Calculations on trigonal Cd2MgSSe2 in P-3m1 (at the lattice parameters of MgPb2SSe2) with r²SCANh yield a calculated band gap of 1.19 eV.
Calculations on orthorhombic Al2ScGaO6 in Pmma (ordering with Pmma symmetry, 67% of pairs unlike) with r2SCAN yield a calculated band gap of 2.86 eV.